DFT results

Compound, Symmetry, Case, Method, Remark, Result, observed
monoclinic platinum palladium nickel silicide (Pt2PdNiSi4), Pm, biaxially strained by -2.4% in the (100) plane, PBE, -, unit-cell parameter a 5.636 Å; lattice parameter b 3.458 Å; c-axis lattice parameter 5.828 Å; density 9.759 g/cm³; average nearest-neighbor distance 2.375 Å; shortest center-to-vertex distance in the Si coordination polyhedron 2.341 Å, -
monoclinic zirconium titanium molybdenum silicide (Zr2TiMoSi8), P2, uniaxial strain ε = -1% along [100], PBE, -, unit-cell parameter a 6.021 Å; lattice parameter b 4.920 Å; c-axis lattice parameter 6.130 Å; density 5.042 g/cm³; average nearest-neighbor distance 2.558 Å; shortest center-to-vertex distance in the Si coordination polyhedron 2.519 Å, -
monoclinic Mn2FeNi intermetallic, P2/m, biaxially strained by +0.8% in the (001) plane, PBE, doubtful, unit-cell parameter a 4.403 Å; lattice parameter b 2.545 Å; c-axis lattice parameter 4.374 Å; density 8.104 g/cm³; average nearest-neighbor distance 2.509 Å; shortest center-to-vertex distance in the Ni coordination polyhedron 2.509 Å, -
ferroelectric lithium metatantalate, -, -, PBE, -, unit-cell parameter a 5.192 Å; c-axis lattice parameter 13.92 Å; density 7.232 g/cm³; average nearest-neighbor distance 1.952 Å; shortest center-to-vertex distance in the Ta coordination polyhedron 1.923 Å; longest Ta bond length in the first coordination shell 2.091 Å, "a = 5.143 Å (298 K), density = 7.45 g/cm³ (trigonal, single crystal, 298 K)"
hexagonal silicon dioxide (SiO2), P6322, at 8 gigapascals, PBE, -, unit-cell parameter a 4.737 Å; c-axis lattice parameter 8.546 Å; density 2.403 g/cm³; average nearest-neighbor distance 1.605 Å; shortest center-to-vertex distance in the Si coordination polyhedron 1.593 Å; longest Si bond length in the first coordination shell 1.616 Å, "SiO2 (hexagonal quartz-like) at ambient pressure: density = 2.65 g/cm³; SiO2 (β-tridymite (intermediate), P6322) at ambient pressure: a = 5.01 Å"
tetragonal NiAgIn4 intermetallic, I422, biaxially strained by +1% in the (001) plane, PBE, -, unit-cell parameter a 6.858 Å; c-axis lattice parameter 5.428 Å; density 8.141 g/cm³; average nearest-neighbor distance 2.846 Å; shortest center-to-vertex distance in the In coordination polyhedron 2.912 Å; longest In bond length in the first coordination shell 3.644 Å, -
Si5C3Ge2, R3m, -, PBEsol, -, unit-cell parameter a 3.501 Å; c-axis lattice parameter 43.26 Å; density 3.489 g/cm³; average nearest-neighbor distance 2.051 Å; shortest center-to-vertex distance in the Ge coordination polyhedron 1.993 Å; longest Ge bond length in the first coordination shell 2.348 Å, -
monoclinic copper zinc vanadium oxide (CuZnV2O7), C2, -, PBE+U, -, unit-cell parameter a 7.821 Å; lattice parameter b 8.220 Å; c-axis lattice parameter 10.27 Å; angle between the a and c axes of the conventional cell 110.2 degrees, -
cubic lithium cobalt carbide (LiCo3C), Pm-3m, spin-restricted, PBE, -, unit-cell parameter a 3.723 Å; density 6.298 g/cm³; average nearest-neighbor distance 2.016 Å, -
hexagonal Laves phase Fe2Nb, -, biaxially strained by -1.5% in the (0001) plane, PBEsol, doubtful, unit-cell parameter a 4.645 Å; c-axis lattice parameter 7.841 Å; density 9.274 g/cm³; average nearest-neighbor distance 2.445 Å; shortest center-to-vertex distance in the Fe coordination polyhedron 2.271 Å; longest Fe bond length in the first coordination shell 2.392 Å, "unstrained Fe2Nb (MgZn2 type, P63/mmc): a = 4.834 Å"
rock-salt AgCl, Fm-3m, -, PBE, -, unit-cell parameter a 5.617 Å; density 5.372 g/cm³; average nearest-neighbor distance 2.808 Å; shortest center-to-vertex distance in the Cl coordination polyhedron 2.808 Å; longest Cl bond length in the first coordination shell 2.808 Å, "a = 5.54 Å, density = 5.56 g/cm³ (face centered cubic)"
RuPbS4, Cmmm, at 2.5 GPa, PBEsol, -, unit-cell parameter a 8.005 Å; lattice parameter b 8.104 Å; c-axis lattice parameter 3.850 Å; density 5.804 g/cm³; average nearest-neighbor distance 2.370 Å; Pb-site bond length averaged over the 6 nearest neighbours 2.619 Å, -
Ca7MnPt2O12, R32, -, PBE+U, -, unit-cell parameter a 9.375 Å; c-axis lattice parameter 11.21 Å, -
rhombohedral chromium iron oxide (CrFeO3), R3c, biaxially strained by +2% in the (0001) plane, PBE, -, unit-cell parameter a 5.117 Å; c-axis lattice parameter 13.35 Å; density 5.128 g/cm³; average nearest-neighbor distance 1.967 Å; shortest center-to-vertex distance in the Fe coordination polyhedron 1.966 Å; longest Fe bond length in the first coordination shell 2.170 Å, unstrained CrFeO3 (R-3c): density = 5 g/cm³
CdTeMoO6, P-421m, +2.4% biaxial strain in the (001) plane, rev-vdW-DF2, -, unit-cell parameter a 5.428 Å; c-axis lattice parameter 8.908 Å; density 5.466 g/cm³; average nearest-neighbor distance 1.883 Å; shortest center-to-vertex distance in the Mo coordination polyhedron 1.728 Å; longest Mo bond length in the first coordination shell 1.883 Å, "unstrained CdTeMoO6 (tetragonal, P-421m): a = 5.284 Å, density = 5.682 g/cm³ (X-ray density from lattice parameters)"
monoclinic aluminum gallium phosphide (Al2GaP3), Cc, biaxially strained by +3% in the (001) plane, PBEsol, -, unit-cell parameter a 6.889 Å; lattice parameter b 11.93 Å; c-axis lattice parameter 6.621 Å; density 2.819 g/cm³; average nearest-neighbor distance 2.368 Å; shortest center-to-vertex distance in the P coordination polyhedron 2.365 Å, -